{"compound": "V5Fe", "space_group": "P4/mmm", "method": "MACE-MPA-0 (machine-learned potential)", "mean atomic volume [Å³ per atom]": 13}
{"compound": "Sr3Ti2ZrO9", "space_group": "P-3m1", "method": "HISS", "theoretical E_gap [eV]": 4.5}
{"compound": "hexagonal calcium magnesium germanide (CaMgGe)", "space_group": "P6₃mc", "method": "PBEsol+SOC", "remark": "doubtful: it includes the strain energy of another functional's geometry", "heat of formation [eV atom⁻¹]": -0.5}
{"compound": "Ge7C", "space_group": "Amm2", "method": "PET-MAD-S 1.6 (machine-learned potential)", "remark": "without LO-TO splitting", "highest phonon wavenumber at q = 0 (without LO–TO splitting) [cm⁻¹]": 544}